Relaxed structures from a DFT study of interstitial Cu at the Se core of the 30° Shockley partial in ZnSe (F-43m)

They can include metastable forms and reference structures, such as a clean host or a free molecule. Learned potentials proposed many of the starting structures, and made any amorphous part.

The defect in the dipole's cell (CuSe288Zn288, charge +3), relaxed in r2SCAN:
577
Lattice="21.4935 -19.6491 0.9503 20.2659 19.6491 -1.1305 0 0 16.0278" pbc="T T T"
Zn 27.23 10.233 -0.513
Se 27.229 12.671 -0.468
Se 22.656 6.127 -0.351
Zn 17.997 6.924 -0.354
Zn 24.95 6.963 -0.41
Se 17.986 9.38 -0.381
Se 24.93 9.405 -0.424
Zn 13.334 10.184 -0.448
Zn 20.3 10.203 -0.374
Se 13.363 12.655 -0.439
Zn 15.693 13.458 -0.361
Zn 22.633 13.488 -0.375
Zn 22.719 3.682 -0.273
Se 20.321 12.66 -0.347
Se 22.69 15.946 -0.295
Zn 18.084 16.754 -0.257
Se 25.24 -0.424 -0.079
Zn 13.746 0.413 -0.06
Zn 20.613 0.406 -0.096
Zn 27.488 0.461 -0.101
Zn 18.461 -2.874 0.08
Zn 25.427 -2.88 0.112
Se 16.165 -3.704 0.155
Se 30.208 -3.624 0.225
Zn 30.19 -6.124 0.315
Se 13.925 -6.992 0.358
Zn 11.584 -3.029 0.401
Se 11.57 -0.597 0.439
Zn 9.282 -6.213 0.55
Se 9.278 -3.779 0.621
Zn 32.561 -2.916 0.574
Se 37.245 -3.725 0.668
Zn 4.735 -2.865 0.778
Se 39.71 -0.434 0.825
Se 4.894 -0.411 0.946
Se 32.776 -0.422 0.864
Zn 9.387 0.408 0.87
Zn 37.424 0.409 0.868
Zn 2.581 0.433 0.998
Se 37.589 2.856 1.065
Zn 5.114 3.69 1.19
Zn 33.083 3.785 1.208
Se 9.799 2.81 1.276
Se 33.064 6.201 1.278
Zn 30.745 0.663 1.403
Zn 7.513 6.916 1.368
Se 30.753 3.029 1.454
Zn 12.173 3.576 1.534
Se 12.16 6.057 1.507
Zn 28.406 7.012 1.463
Se 28.401 9.44 1.479
Se 26.124 6.152 1.59
Zn 14.483 6.894 1.596
Zn 21.484 6.941 1.65
Se 14.494 9.361 1.563
Se 21.463 9.391 1.627
Zn 16.816 10.181 1.62
Zn 23.769 10.217 1.587
Se 16.846 12.645 1.642
Se 23.777 12.668 1.62
Zn 26.085 13.488 1.552
Se 16.935 2.844 1.701
Se 23.89 2.854 1.739
Zn 19.245 3.669 1.732
Zn 26.156 3.716 1.66
Se 19.176 6.117 1.656
Zn 19.166 13.469 1.662
Se 19.227 15.929 1.738
Zn 21.545 16.77 1.719
Se 21.778 -0.423 1.924
Se 28.706 -0.41 1.928
Zn 17.175 0.408 1.913
Zn 24.062 0.412 1.908
Se 14.893 -0.445 1.962
Se 24.265 -16.77 2.11
Zn 19.642 -15.949 2.139
Se 19.629 -3.689 2.091
Se 26.639 -3.671 2.136
Zn 21.934 -2.873 2.075
Se 19.702 -13.5 2.212
Se 26.663 -13.504 2.215
Zn 22.02 -12.671 2.188
Se 22.041 -10.217 2.207
Zn 24.36 -9.403 2.217
Se 17.386 -6.957 2.237
Se 24.355 -6.942 2.181
Zn 19.695 -6.141 2.177
Zn 26.675 -6.143 2.224
Zn 15 -2.896 2.157
Zn 28.964 -2.895 2.184
Zn 15.122 -12.66 2.301
Se 29.02 -10.256 2.297
Se 15.105 -10.225 2.343
Zn 17.416 -9.404 2.254
Se 31.358 -6.952 2.337
Zn 31.339 -9.436 2.384
Zn 12.763 -6.225 2.383
Se 12.743 -3.798 2.388
Zn 10.453 -9.423 2.492
Se 10.441 -6.99 2.545
Zn 33.694 -6.182 2.509
Se 33.743 -3.703 2.58
Zn 8.16 -2.888 2.631
Zn 36.096 -2.908 2.673
Se 5.852 -3.712 2.767
Se 8.342 -0.493 2.829
Zn 40.871 0.418 2.835
Se 36.246 -0.441 2.856
Zn 33.998 0.455 2.889
Se 1.41 -0.419 2.972
Zn 6.07 0.411 2.983
Zn 36.479 3.705 3.08
Se 6.285 2.851 3.195
Se 34.154 2.882 3.189
Zn 8.67 3.547 3.333
Zn 31.907 7.008 3.3
Se 8.677 6.046 3.374
Zn 29.553 3.817 3.474
Se 29.586 6.227 3.454
Zn 10.993 6.898 3.493
Se 11.006 9.375 3.451
Zn 27.23 10.232 3.495
Se 27.226 12.67 3.542
Se 13.401 2.81 3.589
Se 15.678 6.099 3.611
Zn 24.949 6.962 3.597
Se 17.986 9.376 3.626
Se 24.93 9.404 3.584
Zn 13.332 10.183 3.557
Zn 20.3 10.2 3.633
Se 13.361 12.655 3.567
Zn 15.691 13.459 3.644
Zn 22.629 13.486 3.634
Se 20.424 2.849 3.75
Se 27.33 2.886 3.669
Zn 15.726 3.643 3.678
Zn 22.718 3.681 3.733
Se 22.654 6.126 3.656
Zn 17.996 6.92 3.653
Se 20.318 12.657 3.661
Se 22.681 15.942 3.712
Zn 18.082 16.755 3.748
Se 18.318 -0.426 3.93
Se 25.242 -0.424 3.929
Zn 13.627 0.374 3.882
Zn 20.612 0.407 3.913
Zn 27.49 0.461 3.907
Se 11.37 -0.558 4.033
Se 20.78 -16.781 4.133
Zn 23.104 -15.944 4.114
Se 23.119 -3.683 4.091
Zn 18.462 -2.876 4.088
Zn 25.43 -2.88 4.119
Se 23.173 -13.491 4.185
Zn 18.563 -12.673 4.223
Zn 25.497 -12.672 4.207
Se 25.529 -10.212 4.222
Zn 20.882 -9.404 4.211
Se 20.863 -6.95 4.182
Se 27.865 -6.935 4.24
Zn 16.224 -6.151 4.245
Zn 23.177 -6.141 4.177
Se 16.166 -3.701 4.165
Se 30.209 -3.624 4.231
Se 16.248 -13.502 4.291
Se 18.569 -10.224 4.251
Zn 27.856 -9.409 4.28
Zn 30.19 -6.124 4.32
Zn 13.947 -9.431 4.362
Se 13.928 -6.996 4.378
Zn 11.54 -2.938 4.369
Se 11.624 -10.213 4.481
Zn 9.271 -6.187 4.564
Se 9.249 -3.753 4.645
Zn 32.562 -2.917 4.581
Se 37.243 -3.725 4.673
Zn 4.724 -2.868 4.789
Se 39.709 -0.433 4.825
Se 4.848 -0.41 4.927
Se 32.777 -0.422 4.871
Zn 37.423 0.408 4.872
Zn 2.554 0.438 4.982
Se 37.589 2.855 5.071
Zn 5.102 3.705 5.182
Zn 33.083 3.785 5.215
Se 33.065 6.201 5.285
Zn 7.504 6.941 5.337
Zn 30.746 0.664 5.411
Se 9.894 2.793 5.411
Se 30.753 3.029 5.461
Se 12.184 6.104 5.519
Zn 28.407 7.016 5.471
Se 28.403 9.445 5.487
Zn 12.207 3.644 5.561
Se 26.125 6.154 5.597
Zn 14.507 6.917 5.604
Se 14.503 9.379 5.57
Se 21.463 9.39 5.635
Zn 16.824 10.191 5.626
Zn 23.769 10.219 5.595
Se 16.848 12.652 5.648
Se 23.777 12.67 5.629
Zn 26.083 13.497 5.559
Se 16.93 2.846 5.707
Se 23.89 2.855 5.745
Zn 19.243 3.666 5.739
Zn 26.157 3.718 5.667
Se 19.175 6.116 5.664
Zn 21.483 6.94 5.657
Zn 19.167 13.474 5.668
Se 19.224 15.932 5.743
Zn 21.54 16.776 5.726
Se 14.812 -0.432 5.925
Se 21.779 -0.423 5.928
Se 28.707 -0.409 5.935
Zn 10.26 0.376 5.913
Zn 17.121 0.405 5.891
Zn 24.064 0.413 5.915
Se 24.257 -16.765 6.112
Zn 19.641 -15.949 6.143
Se 19.632 -3.689 6.098
Se 26.64 -3.67 6.143
Zn 14.986 -2.876 6.149
Zn 21.936 -2.874 6.082
Se 19.703 -13.499 6.218
Se 26.657 -13.49 6.208
Zn 22.021 -12.67 6.191
Se 22.043 -10.216 6.213
Zn 24.361 -9.402 6.22
Se 17.391 -6.958 6.242
Se 24.356 -6.941 6.188
Zn 19.699 -6.141 6.184
Zn 26.676 -6.142 6.229
Zn 28.965 -2.894 6.191
Zn 15.124 -12.663 6.309
Se 29.017 -10.238 6.29
Zn 17.419 -9.406 6.261
Se 31.359 -6.949 6.343
Se 12.709 -3.742 6.35
Se 15.11 -10.229 6.352
Zn 31.342 -9.432 6.389
Zn 12.75 -6.184 6.375
Zn 10.454 -9.413 6.498
Se 10.44 -6.976 6.55
Zn 33.696 -6.18 6.516
Se 33.744 -3.701 6.587
Zn 8.147 -2.872 6.684
Zn 36.097 -2.907 6.68
Se 5.844 -3.703 6.777
Zn 40.866 0.418 6.838
Se 8.194 -0.436 6.922
Se 36.248 -0.441 6.863
Zn 5.956 0.488 6.939
Zn 34 0.455 6.896
Se 1.4 -0.413 6.973
Zn 36.48 3.705 7.087
Se 6.267 2.91 7.191
Se 34.155 2.882 7.196
Zn 8.645 3.691 7.315
Zn 31.908 7.011 7.306
Se 8.659 6.144 7.365
Zn 29.554 3.819 7.481
Se 29.587 6.229 7.461
Zn 10.999 6.919 7.505
Se 11.011 9.393 7.461
Zn 27.234 10.245 7.502
Se 27.236 12.685 7.547
Se 13.44 2.846 7.604
Se 15.689 6.119 7.623
Zn 24.952 6.967 7.604
Se 17.99 9.385 7.634
Se 24.935 9.41 7.591
Zn 13.337 10.192 7.567
Zn 20.304 10.206 7.641
Se 13.364 12.661 7.575
Zn 22.629 13.493 7.64
Se 27.33 2.887 7.676
Zn 15.757 3.67 7.698
Zn 22.719 3.682 7.74
Se 22.657 6.128 7.663
Zn 18.007 6.931 7.663
Se 20.319 12.662 7.667
Zn 15.694 13.462 7.653
Se 22.675 15.948 7.718
Se 20.425 2.851 7.756
Zn 18.082 16.757 7.756
Se 18.299 -0.422 7.908
Se 25.242 -0.423 7.936
Zn 13.714 0.429 7.941
Zn 20.599 0.407 7.907
Zn 27.49 0.462 7.914
Se 11.459 -0.45 8.033
Se 20.774 -16.78 8.138
Zn 23.096 -15.938 8.117
Se 23.119 -3.682 8.099
Zn 18.454 -2.869 8.085
Zn 25.43 -2.88 8.126
Se 23.173 -13.486 8.19
Zn 18.565 -12.673 8.23
Zn 25.497 -12.667 8.209
Se 25.529 -10.207 8.227
Zn 20.885 -9.404 8.219
Se 20.865 -6.95 8.19
Se 27.866 -6.93 8.245
Zn 16.223 -6.147 8.242
Zn 23.178 -6.141 8.185
Se 16.154 -3.696 8.153
Se 30.211 -3.621 8.238
Se 16.25 -13.503 8.3
Se 18.571 -10.224 8.259
Zn 27.855 -9.404 8.281
Zn 30.192 -6.121 8.327
Zn 11.542 -2.875 8.34
Zn 13.945 -9.421 8.36
Se 13.922 -6.981 8.362
Se 11.625 -10.209 8.485
Zn 9.283 -6.17 8.572
Zn 32.564 -2.915 8.588
Se 9.273 -3.728 8.66
Se 37.244 -3.722 8.681
Zn 4.715 -2.851 8.792
Se 39.71 -0.431 8.835
Se 4.819 -0.393 8.926
Se 32.779 -0.421 8.879
Zn 37.424 0.408 8.88
Zn 2.534 0.441 8.992
Zn 9.384 0.409 9.013
Se 37.588 2.855 9.079
Zn 5.079 3.72 9.185
Zn 33.084 3.785 9.221
Se 9.79 2.833 9.334
Se 33.066 6.203 9.29
Zn 30.747 0.665 9.418
Zn 7.487 6.97 9.353
Se 30.755 3.03 9.468
Se 12.162 6.066 9.526
Zn 28.408 7.019 9.477
Se 28.404 9.448 9.492
Zn 12.171 3.585 9.553
Se 26.125 6.155 9.604
Zn 14.486 6.901 9.612
Se 14.496 9.368 9.578
Se 21.467 9.395 9.642
Zn 16.818 10.185 9.634
Zn 23.772 10.224 9.601
Se 23.779 12.674 9.633
Zn 26.083 13.503 9.563
Se 16.949 2.851 9.72
Zn 26.156 3.719 9.674
Se 19.182 6.122 9.673
Zn 21.489 6.945 9.665
Se 16.846 12.648 9.656
Zn 19.165 13.472 9.676
Zn 21.538 16.776 9.734
Se 23.89 2.855 9.752
Zn 19.255 3.674 9.75
Se 19.222 15.932 9.752
Se 14.88 -0.434 9.942
Se 21.769 -0.421 9.928
Se 28.707 -0.408 9.942
Zn 17.164 0.409 9.907
Zn 24.057 0.412 9.918
Se 24.24 -16.76 10.118
Se 19.622 -3.685 10.098
Zn 21.93 -2.872 10.086
Zn 19.64 -15.948 10.15
Se 19.705 -13.499 10.226
Se 26.648 -13.476 10.219
Zn 22.022 -12.669 10.199
Se 22.045 -10.215 10.221
Zn 24.363 -9.401 10.229
Se 17.386 -6.953 10.245
Se 24.357 -6.94 10.196
Zn 19.695 -6.138 10.189
Zn 26.677 -6.14 10.237
Se 26.64 -3.669 10.15
Zn 14.996 -2.883 10.155
Zn 28.966 -2.893 10.198
Zn 15.124 -12.657 10.314
Se 29.013 -10.215 10.301
Zn 17.418 -9.402 10.266
Se 12.716 -3.739 10.319
Se 15.107 -10.221 10.353
Zn 31.342 -9.423 10.398
Se 31.36 -6.941 10.352
Zn 12.756 -6.178 10.366
Zn 10.456 -9.412 10.503
Zn 33.698 -6.176 10.524
Se 10.446 -6.975 10.553
Se 33.746 -3.698 10.595
Zn 8.15 -2.883 10.691
Zn 36.099 -2.905 10.689
Se 5.843 -3.696 10.777
Se 8.186 -0.43 10.924
Se 36.252 -0.439 10.873
Zn 40.864 0.418 10.852
Zn 5.935 0.46 10.946
Zn 34.003 0.456 10.904
Se 1.397 -0.413 10.991
Zn 36.481 3.707 11.095
Se 6.233 2.895 11.193
Se 34.156 2.883 11.203
Zn 8.59 3.688 11.293
Zn 31.909 7.008 11.311
Se 8.647 6.143 11.365
Zn 29.553 3.818 11.487
Se 29.587 6.228 11.467
Zn 10.992 6.911 11.506
Se 11.008 9.386 11.466
Zn 27.234 10.242 11.508
Se 13.427 2.82 11.599
Se 15.682 6.11 11.627
Zn 24.953 6.967 11.612
Se 17.987 9.382 11.64
Se 24.934 9.41 11.597
Zn 13.335 10.188 11.573
Zn 20.301 10.205 11.647
Se 13.364 12.659 11.583
Se 27.233 12.682 11.551
Zn 22.629 13.49 11.646
Se 27.33 2.887 11.682
Zn 15.745 3.66 11.697
Zn 22.722 3.684 11.749
Se 22.659 6.13 11.671
Zn 18.001 6.928 11.668
Se 20.319 12.66 11.674
Zn 15.694 13.461 11.66
Se 22.678 15.946 11.725
Se 20.431 2.852 11.766
Zn 18.085 16.757 11.765
Se 11.52 -0.56 11.934
Se 18.317 -0.421 11.931
Se 25.238 -0.424 11.94
Zn 13.747 0.408 11.94
Zn 20.609 0.407 11.921
Zn 27.487 0.462 11.919
Se 20.771 -16.78 12.147
Zn 23.091 -15.936 12.126
Se 23.115 -3.682 12.103
Zn 18.457 -2.869 12.096
Zn 25.427 -2.881 12.132
Se 23.17 -13.485 12.201
Zn 18.566 -12.672 12.238
Zn 25.493 -12.664 12.224
Se 25.528 -10.205 12.239
Zn 20.885 -9.404 12.226
Se 20.862 -6.949 12.195
Zn 23.177 -6.141 12.192
Se 16.157 -3.696 12.164
Se 30.21 -3.62 12.246
Se 16.25 -13.5 12.305
Se 18.57 -10.222 12.265
Zn 27.852 -9.397 12.297
Se 27.865 -6.925 12.256
Zn 16.222 -6.146 12.251
Zn 30.192 -6.119 12.336
Zn 13.944 -9.416 12.364
Se 13.92 -6.976 12.364
Zn 11.58 -2.967 12.364
Se 11.626 -10.212 12.488
Zn 9.281 -6.184 12.576
Zn 32.564 -2.914 12.596
Se 9.282 -3.744 12.657
Se 37.246 -3.723 12.69
Zn 4.719 -2.861 12.8
Se 32.778 -0.42 12.885
Se 39.717 -0.431 12.851
Zn 37.428 0.409 12.892
Zn 9.442 0.453 12.882
Se 4.823 -0.403 12.951
Zn 2.537 0.438 13.007
Se 37.59 2.857 13.087
Zn 5.077 3.712 13.198
Zn 33.083 3.785 13.228
Se 9.793 2.851 13.298
Se 33.065 6.202 13.298
Zn 30.745 0.664 13.423
Zn 7.488 6.961 13.365
Se 30.754 3.029 13.474
Zn 12.176 3.59 13.543
Se 12.162 6.066 13.527
Zn 28.407 7.015 13.484
Se 28.403 9.444 13.498
Se 26.125 6.154 13.611
Zn 14.487 6.899 13.617
Se 14.496 9.366 13.584
Se 21.465 9.394 13.648
Zn 16.818 10.184 13.64
Zn 23.771 10.223 13.607
Se 23.781 12.674 13.64
Zn 26.088 13.499 13.57
Se 16.942 2.846 13.723
Zn 26.157 3.718 13.682
Se 19.178 6.12 13.678
Zn 21.485 6.944 13.671
Se 16.847 12.648 13.663
Zn 19.167 13.472 13.682
Zn 21.546 16.774 13.742
Se 23.891 2.854 13.761
Zn 19.249 3.671 13.755
Se 19.228 15.932 13.761
Se 21.777 -0.422 13.94
Se 28.705 -0.409 13.948
Zn 17.174 0.407 13.93
Zn 24.062 0.412 13.927
Se 14.887 -0.441 13.973
Se 24.238 -16.763 14.126
Se 19.625 -3.686 14.108
Zn 21.931 -2.873 14.094
Zn 19.642 -15.948 14.161
Se 19.705 -13.499 14.235
Se 26.649 -13.485 14.23
Zn 22.023 -12.671 14.211
Se 22.043 -10.216 14.23
Zn 24.363 -9.403 14.241
Se 24.355 -6.942 14.204
Zn 19.694 -6.139 14.196
Zn 26.675 -6.143 14.249
Se 26.638 -3.671 14.158
Zn 15.009 -2.894 14.176
Zn 28.963 -2.894 14.205
Cu 11.521 -0.592 14.201
Zn 15.122 -12.657 14.319
Se 29.013 -10.223 14.311
Zn 17.417 -9.403 14.273
Se 17.384 -6.955 14.252
Se 15.105 -10.221 14.357
Zn 31.342 -9.429 14.405
Se 31.359 -6.946 14.359
Zn 12.764 -6.208 14.389
Se 12.732 -3.765 14.371
Zn 10.457 -9.424 14.508
Zn 33.697 -6.179 14.531
Se 10.449 -6.99 14.555
Se 33.745 -3.7 14.602
Zn 8.17 -2.885 14.686
Zn 36.098 -2.907 14.696
Se 5.858 -3.698 14.782
Se 8.259 -0.425 14.84
Se 36.248 -0.441 14.879
Zn 40.877 0.416 14.868
Zn 34 0.456 14.911
Se 1.419 -0.416 15.013
Zn 5.98 0.442 14.954
Zn 36.479 3.707 15.102
Se 6.251 2.879 15.196
Se 34.155 2.883 15.211
Zn 8.61 3.667 15.303
Zn 31.907 7.007 15.32
Se 8.654 6.124 15.372
Zn 29.553 3.816 15.494
Se 29.586 6.226 15.474
Zn 10.994 6.904 15.514
Se 11.008 9.38 15.472
Se 13.413 2.815 15.601
Se 15.678 6.104 15.633
Se 27.33 2.886 15.69
Zn 15.738 3.653 15.699
Se 20.427 2.85 15.772
Se 18.324 -0.425 15.949
Zn 23.102 -15.943 16.141
Se 23.116 -3.682 16.111
Se 20.779 -16.782 16.157
Se 23.175 -13.491 16.212
Zn 18.563 -12.672 16.245
Zn 25.501 -12.675 16.24
Se 25.53 -10.214 16.25
Zn 20.881 -9.404 16.233
Se 20.861 -6.949 16.203
Zn 23.174 -6.14 16.199
Se 16.247 -13.5 16.311
Se 18.567 -10.222 16.272
Zn 27.858 -9.415 16.314
Se 27.866 -6.938 16.266
Zn 16.224 -6.153 16.262
Zn 13.946 -9.429 16.375
Se 11.624 -10.214 16.499
